Simulation summary

DFT (r2SCAN) predicts that the (111) α-Zr5Si4 surface has a surface energy per unit area of 2.05 J/m2.

r2SCAN+rVV10 predicts that the (210) orthorhombic ZnSiN2 surface (remark: may be polar) has a surface energy per unit area of 2.56 J/m2.

DFT (r2SCAN) gives the (21-30) C14 ZrOs2 surface a surface energy per unit area of 2.92 J/m2.

DFT (r2SCAN) gives the (201) HoRhO3 surface (No. 62) a surface energy per unit area of 1.93 J/m2.

vdW-DF3-opt2 gives the (01-11) SnTe2 surface (No. 164) a surface energy per unit area of 0.38 J/m2.

DFT (r2SCAN) gives the (01-15) surface of Mg2RhCu3 (R-3m) a surface energy per unit area of 1.48 J/m2.

DFT (r2SCAN) predicts that the (101) Mg5Rh6Ge surface (No. 71) has a surface energy per unit area of 1.90 J/m2.

r2SCAN+rVV10 gives the (001) Ba2MgP2 surface (No. 36) (remark: may be polar) a surface energy per unit area of 0.83 J/m2.